Calculations on an O atom (neighbours Ga at 1.83 Å (which has 4 O), Zn at 1.98 Å (4 O), In at 2.18 Å (3 O); 3.72 Å from the defect) at an O vacancy (charge 0; the missing O was bonded to 3 In; nearest metals In at 1.9 Å, In at 2.0 Å, In at 3.0 Å, Zn at 3.3 Å and In at 3.6 Å) in a-InGaZnO4 at a low density of 4.75 g/cm³ (broadened by 1 eV, energy scale aligned to the experimental peak of ZnO) with LAK with a full core hole on r2SCAN geometries (remark: such values missed their lab check; a learned potential made the glass) yield an oxygen K-edge photoabsorption onset (defined by σ reaching 0.25 Mb) of 531.27 eV, an intensity-weighted mean energy of the O K-edge absorption (528–548 eV) of 538.27 eV, an O K-edge XAS peak position (1st of 2 peaks) of 533.8 eV and a position of the 2nd of 2 oxygen K-edge absorption peaks of 542.6 eV.